DFT results

With r2SCAN meta-GGA, we obtain for La2Ni3P4Ru [P-4m2] a log moment slope with log volume of 2.03 and a hydrostatic bulk modulus of 141 GPa.

Calculations on RhSc3Zr [C2/m] with r2SCAN meta-GGA yield a log moment slope with log volume of -1.17 and a hydrostatic bulk modulus of 79.7 GPa.

Calculations on Fe3RhTi4 [P4/mmm] with r2SCAN meta-GGA yield a log moment slope with log volume of 5.85 and a hydrostatic bulk modulus of 130 GPa.

With r2SCAN meta-GGA, we obtain for Ba2Ir3RhSb4 [P-4m2] a log moment slope with log volume of 2.20 and a hydrostatic bulk modulus of 108 GPa.

Calculations on Co3Te4 [C2/m] with r2SCAN meta-GGA yield a log moment slope with log volume of 2.32 and a hydrostatic bulk modulus of 66.2 GPa.

With r2SCAN meta-GGA, we obtain for Au2GaTi2 [Cmmm] a log moment slope with log volume of 1.55 and a hydrostatic bulk modulus of 128 GPa.

With r2SCAN meta-GGA, we obtain for YZrCu2Ga2 [P-6m2] a log moment slope with log volume of 0.25 and a hydrostatic bulk modulus of 102 GPa.

Calculations on AlCo4Fe3 [P4/mmm] with r2SCAN meta-GGA yield a log moment slope with log volume of 0.30 and a hydrostatic bulk modulus of 204 GPa.

With r2SCAN meta-GGA, we obtain for Ag5Co2La4 [P2/m] a log moment slope with log volume of 2.61 and a hydrostatic bulk modulus of 50.9 GPa.

Calculations on MnO3Sc [P21/c] with r2SCAN+U yield a log moment slope with log volume of 0.14 and a hydrostatic bulk modulus of 120 GPa.

With r2SCAN meta-GGA, we obtain for FePd [Pmma] a log moment slope with log volume of 0.31 and a hydrostatic bulk modulus of 174 GPa.

With r2SCAN meta-GGA, we obtain for As4CoFe3 [Pm] a log moment slope with log volume of 2.88 and a hydrostatic bulk modulus of 92.7 GPa.

With r2SCAN+rVV10, we obtain for Cr2MnTe6 [C2/m] a log moment slope with log volume of 0.45 and a hydrostatic bulk modulus of 34.5 GPa.

With r2SCAN meta-GGA, we obtain for RhV15 [Pm-3m] a log moment slope with log volume of 16.1 and a hydrostatic bulk modulus of 184 GPa.

With r2SCAN meta-GGA, we obtain for MnPd2Sc3 [Pmmm] a log moment slope with log volume of 0.63 and a hydrostatic bulk modulus of 93.9 GPa.

With r2SCAN meta-GGA, we obtain for VMnIrGa [I-4m2] a log moment slope with log volume of 1.61 and a hydrostatic bulk modulus of 170 GPa.